Within r2SCAN, a Zn atom (bonded to 4 O at 1.93 to 1.99 Å) in amorphous In-Ga-Zn-O (In:Ga:Zn = 5:1:6) (no defects, quench #7) (remark: such values missed their lab check; a learned potential made the glass) is found to have a ⁶⁷Zn NMR quadrupolar coupling parameter C_Q of -19.6 MHz and an asymmetry parameter η of the electric field gradient tensor of 0.04.

Within PBEsol on HSE06 geometries, a germanium–yttrium defect pair (GeLa–YLa) in hexagonal lanthana in #164 (charge 0, spin 1/2, about Cs symmetry, nucleus: Y with 7 O at 2.24 to 2.55 Å, part of the defect, 3.41 Å from the atom with the most spin) (remark: this charge is never the stable one) is found to have a spin-up minus spin-down electron count in the atom's Voronoi cell of 0.005 electrons.

Within RPBE//rev-vdW-DF2, Ru(CO)5 adsorbed on the Ru(0001) surface precovered with 7.5 × 10^14 CO/cm² (simulation cell of 1.59 nm² in the surface plane) (remark: the same calculation in rev-vdW-DF2 missed its lab check on clean surfaces; a ligand is bound by another atom than usual; an adsorbed state may be short-lived) is found to have an adsorption energy E_ads (negative = bound) of 0.02 eV.

Within HSE06, N on O's site in HfSiO4 in I41/amd (net spin 0 μB at charge +5 and 1 μB at charge +4, in a metastable form at charge +4) (remark: it has rearranged away from the named sites; the same atoms are lower as another defect; a lower electronic state was found; an unsure charge correction; such values missed their lab check) is found to have a ΔE_rel at q = +5, initial geometry q = +4 of 3.54 eV and a ΔE_rel at q = +4, initial geometry q = +5 of 0.51 eV.

An In atom (neighbours O at 2.08, 2.09, 2.11, 2.19 and 2.26 Å; nearest metal In at 3.16 Å; 2.41 Å from the defect) at interstitial H (charge +1; as a hydroxyl; nearest metals In at 2.4 Å, In at 2.4 Å, In at 2.8 Å, In at 2.9 Å and In at 2.9 Å) in amorphous ternary oxide containing indium and gallium in a mole ratio of 3 to 1 was studied in HSE06 on r2SCAN geometries (remark: such values missed their lab check, which had only other elements; a learned potential made the glass), where its ¹¹⁵In quadrupole coupling C_Q (eQV_zz/h) equals -231 MHz and its asymmetry parameter η of the electric field gradient tensor equals 0.48.

An ordered monolayer of the phosphonic acid C11H25O4P (R-PO(OH)2 → RPO3H* + H*, R = 11-hydroxyundecyl, H* on a surface anion) on uncoated rutile-phase SnO2(110) (2-molecule cell, 3.11 molecules/nm²) was studied in optB88-vdW on rev-vdW-DF2 geometries (remark: not checked against measurements; sensitive to the slab's thickness; a proton has passed between the heads, so the equation gives their average form), where its energy of reaction per attached molecule starting from the unfunctionalised substrate and the gas (negative if downhill) equals -4.70 eV.

Within LAK on r2SCAN geometries, a Ga atom (bonded to 5 O; to 4 O without the defect; 1.47 Å from the defect) at an O vacancy (charge +2; the missing O was bonded to 3 Ga; nearest metals Ga at 1.5 Å, Ga at 2.0 Å, Ga at 2.8 Å, Ga at 3.0 Å and Ga at 3.4 Å) in amorphous Ga-Zn oxide (Ga:Zn = 5:1) (remark: such values missed their lab check; a learned potential made the glass) is found to have a ⁷¹Ga NMR quadrupolar coupling parameter C_Q of -15.7 MHz.

The band of the C-C stretch of CH bonded to two C and Hf (the lower in wavenumber of 2 such; one mode per cell) at the reacting site before the step O-H* + O-Hf(C5H5)(NMe2)2* → (O)2Hf(C5H5)(NMe2)* + HNMe2 (earlier: HfCp(NMe2)3 binds at O-H and loses NMe2 as HNMe2) on a-SiO2 surface at a coverage of 4.1 OH/nm² (lateral cell size 1.5 nm²) was studied in r2SCAN+rVV10 (remark: not checked against measurements; one small patch, and a learned potential made the glass), where its infrared intensity per cell for polarization perpendicular to the surface equals 0.3 km/mol.

An ordered alloy formed by replacing 1 out of every 16 Cu atoms with La in Cu (copper) in #225 (Cu15La (neutral, Im-3m), loaded in tension along [110] with the transverse and shear stresses relaxed) was studied in RPBE (remark: not checked against measurements; so low a stress is rough, and there may be a later peak; earlier instabilities weren't tested; the crystal gives way abruptly), where its theoretical tensile strength, taken at the first true-stress peak equals 1.41 GPa and its critical engineering strain εc at peak tensile stress equals 4.4 %.

the aqueous cleavage of the W-N bond of WO2(OH)-NHWO2OH (a cluster model of the oxidised surface of a nitride of W) by HF with H3O⁺ (3 further explicit waters, etchant at 1 mol/L, its parts already together, a path on which the metal first binds the new group) was studied in B3LYP-D4/C-PCM (remark: this method missed its lab check; the metal has fewer neighbors than in many solids, so may react far more easily than its film; the metal may hold too few waters; ωB97M-V's barriers on metals are below measured ones; forms with a further bridge, which can be much lower, were left out), where its Gibbs free energy increase at 25 °C between the two points that define the ωB97M-V barrier equals 27.8 kJ mol⁻¹.

Within r2SCAN on HSE06 geometries, Hf on Al's site next to Hf on Al's site in theta-Al2O3 in C2/m (charge +1, spin 1/2, on the Al site with 6 O at a mean 1.93 Å and the Al site with 6 O at a mean 1.93 Å, about Cs symmetry) is found to have a total aluminum spin population of 0.03 electrons, a total hafnium spin population of 0.69 electrons and a total oxygen spin population of 0.29 electrons.

a single Sb adatom on Si(100)-(2×1):Cl (1 Cl per Si dimer atom) was studied in transition-state theory on PBEsol with r2SCAN+rVV10's prefactor (remark: the same calculation in r2SCAN+rVV10 missed its lab check on barriers; the adatom is metastable, as it's lower once it enters or rearranges the surface; only a scale, as the barrier is under 3 kT), where its single-path hopping rate in the most favorable direction at 25 °C equals 2.3e+11 s⁻¹, its single-path hopping rate in the most favorable direction at 100 °C equals 2.7e+11 s⁻¹, its single-path hopping rate in the most favorable direction at 250 °C equals 3.3e+11 s⁻¹ and its single-path hopping rate in the most favorable direction at 400 °C equals 3.7e+11 s⁻¹.

Within PBEsol, H diffusion along the Σ5 (310)[001] symmetric tilt grain boundary in bcc W (remark: the same calculation in r2SCAN missed its lab check) is found to have a migration activation energy Em of the H interstitial along [001] of 0.41 eV and a migration activation energy Em of the H interstitial along [1-30] of 0.64 eV.

Within PBEsol + Landauer transport, Ni at the Σ3 (112)[1-10] symmetric tilt grain boundary in fcc Rh (substituting for Rh, 1.41 solute atoms per nm²) (remark: the same calculation in r2SCAN missed its lab check on pure metals' clean boundaries; what a magnetic solute adds depends strongly on the functional; the functionals differ on the solute's moment; may not be converged; its magnetic state is unsure) is found to have a specific resistance of the spin-up channel of 0.788 fΩ m² and a specific resistance for spin-down electrons of 0.788 fΩ m².

Within r2SCAN ΔSCF on r2SCAN+rVV10 geometries, a surface Zn atom (bonded to 3 O, and to N of the adsorbate; 1.1 Å below the adsorbate-free surface's top heavy atom) beside the adsorbed product of the step O-H* + Ga(NMe2)3 → O-Ga(NMe2)2* + HNMe2 on hydroxylated wurtzite ZnO(0001) with a bridging OH density of 5.6 × 10¹⁴ cm⁻² (at a coverage of 0.92/nm²) (remark: its lab check passed, but had no case like this; the slab has an unscreened polarization field; the product may have lower forms; less sure, as electrons probably drifted into a level that the hole pulls down) is found to have a core-hole screening contribution to the Zn 2p3/2 BE shift relative to the substrate signal of 0.04 eV.

A sulfur–silicon defect pair (SO–SiHf) in monoclinic hafnia in #14 (charge -1, spin 1/2, on the O site with 4 Hf at a mean 2.20 Å, about C1 symmetry, nucleus: O with 3 Hf at 2.04 to 2.18 Å, 4.84 Å from the atom with the most spin) was studied in r2SCAN on HSE06 geometries (remark: this charge is never the stable one; in a test radical the isotropic part was over 25% off the all-electron value), where its isotropic ¹⁷O HFCC equals -11.1 MHz and its ¹⁷O anisotropic HFCC A_aniso (A∥ = A_iso + 2A_aniso) equals -2.69 MHz.